Simulation summary

Calculations on the (11-20) surface of Ge2Te3 [R-3m] (8.1 Å film) with WC yield an electron work function of 4.8 eV.
Calculations on a (100) slab of Cu2 Mn1 Ni1 [I4/mmm] (3.5 Å film) with PBEsol yield an electron work function of 4.4 eV.
With optB88-vdW, we obtain for the (111) surface of Rb2WBr6 [Fm-3m] (17.9 Å film) an electron work function of 4.4 eV.
Calculations on the (110) surface of Ti3TaIn2 [P4/mmm] (7.0 Å film) with r2SCAN yield an electron work function of 4.4 eV.
With LDA+SOC, we obtain for a (111) film of In3 Yb1 (about 8 Å thick, with Ga for the outermost In) an electron work function of 3.7 eV.
With PBEsol, we obtain for the (001) surface of ScSi [Pnma] (5.3 Å film) an electron work function of 3.8 eV.
With r2SCAN, we obtain for a (100) film of Rh8 Ru1 (about 8 Å thick ({110} on the underlying cubic axes), with Ni for the outermost Rh) (remark: doubtful) an electron work function of 4.6 eV.
With r²SCAN+SOC, we obtain for a (100) slab of Nb2 Ta9 [C2/m] (7.7 Å film) an electron work function of 3.9 eV.
Calculations on a (010) slab of In4 La1 Pd2 Y1 [Amm2] (11.4 Å film) with r²SCAN+D3(BJ)-ATM yield an electron work function of 3.9 eV.
Calculations on a (101̄1) slab of Co6 Ge6 Ta1 [P6/mmm] (11.2 Å film) with HSE06 yield an electron work function of 5.0 eV.
Calculations on a (001) film of Ca3 Ga1 In1 (about 8 Å thick ({110} on the underlying tetragonal axes), with Ba for the outermost Ca) with r2SCAN yield an electron work function of 2.4 eV.
Calculations on the (010) surface of Co4Al5Si [C2/m] (5.9 Å film) with r2SCAN yield an electron work function of 4.7 eV.
With r2SCAN, we obtain for a (010) slab of Ag2 In1 Mg8 [Imm2] (14.2 Å film) an electron work function of 3.7 eV.
With PBEsol, we obtain for a (001) slab of Au2 Cu1 [Pnma] (8.3 Å film) (remark: doubtful) an electron work function of 4.8 eV.
Calculations on a (001) slab of Ge2 Ni1 Pd2 Ru1 [P4₂/nmc] (19.1 Å film) with v2-sregTM yield an electron work function of 4.7 eV.
Calculations on a (100) slab of Ba1 Mn1 P2 Rh1 [I4̄m2] (5.9 Å film) with PBEsol yield an electron work function of 3.7 eV.
Calculations on the (110) surface of HfTiCu [P4/nmm] (6.5 Å film) with LDA yield an electron work function of 3.7 eV.
Calculations on a (100) film of SrCuZnGe2 (about 9 Å thick (on the ordered crystal's own axes), with In for the outermost Zn) with HSE06 yield an electron work function of 3.8 eV.
Calculations on a (001) film of Co3 Fe4 (about 10 Å thick ({100} on the underlying cubic axes), with Mn for the outermost Fe) with HSE06 yield an electron work function of 3.8 eV.
Calculations on a (111) slab of B1 Mn2 Rh6 [Fm3̄m] (13.4 Å film) with r2SCAN yield an electron work function of 4.7 eV.
Calculations on the (100) surface of Ag7Al [I4/mmm] (8.1 Å film) with r2SCAN yield an electron work function of 4.4 eV.
With PBEsol, we obtain for a (112̄0) slab of Cu2 P2 U1 [P3̄m1] (5.8 Å film) an electron work function of 3.8 eV.
With SOGGA, we obtain for a (101̄0) slab of Li1 Na1 Nb2 Se4 [P3̄m1] (6.1 Å film) an electron work function of 4.4 eV.
With PBEsol, we obtain for a (100) slab of Au2 Bi1 Cu2 Sn1 [I4mm] (8.4 Å film) an electron work function of 4.5 eV.